r²SCAN run on ordered LuGa0.5Al0.5O3 in R3 finished: hole mass (harmonic mean over directions) = 2.246 m_e, shear modulus (Hill average) = 89.73 GPa, Young's modulus (Hill average) = 227.8 GPa, elastic constant C11 = 363.4 GPa, elastic constant C12 = 172.6 GPa
DFT-LDA run on GePb2C2Sn in P3m1 finished: volume = 20.5 Å³ per atom
GGA-PBE run on ordered Hf0.5Zr0.5O2 in Pmn2_1 (remark: doubtful: it includes the strain energy of another functional's geometry) finished: formation energy = -3.48 eV per atom
PBE+D3(BJ) run on Cs2CdTe2O6 in R-3m finished: mean electron effective mass = 2.05 electron masses
r²SCAN run on WO3 in Pm-3m finished: transverse speed of sound in a polycrystal = 4.428 km/s, elastic Debye temperature = 613.6 K [measured: WO3 (phase not stated): Debye temperature = 380 K (1 to 55 K, calorimetric, heat capacity)]
GW (G0W0@PBE) run on hexagonal La2O3 finished: calculated band gap = 5.37 eV [measured: band gap = 6.0 eV (approximate)]
rev-vdW-DF2 run on BeTiCTe in R3m finished: volume = 15.5 Å³ per atom
SCAN run on MnMoP2 in P-6m2, at a pressure of 3 GPa finished: density of states within about 0.4 eV of the Fermi level = 0.406 states/eV per atom, largest spin moment on one atom = 2.227 μB